A Zn atom (bonded to 4 O at 1.86 to 2.22 Å) in gallium zinc oxide (amorphous, 1 Ga per 5 Zn) (defect-free quenched configuration #5) was studied in HSE06 on r2SCAN geometries (remark: such values missed their lab check; a learned potential made the glass), where its nuclear quadrupole coupling constant C_Q of ⁶⁷Zn equals -42.4 MHz.

A Ga atom (bonded to 4 O; 3.44 Å from the defect) (the higher in coupling of 2 such) at an O vacancy with one H 2.2 Å away (charge -1; as H on metal; the missing O was bonded to 3 Ga; the metals nearest to the vacant site are Ga at 1.5 Å, Ga at 1.6 Å, Ga at 2.2 Å, In at 3.2 Å and Ga at 3.4 Å) in amorphous In-Ga oxide (In:Ga = 1:5) was studied in r2SCAN (remark: such values missed their lab check; a learned potential made the glass; metals trap two of the electrons, and in HSE06 such forms are almost never as stable as charge +1), where its C_Q(⁷¹Ga) equals 11.1 MHz and its electric-field-gradient (EFG) asymmetry η equals 0.81.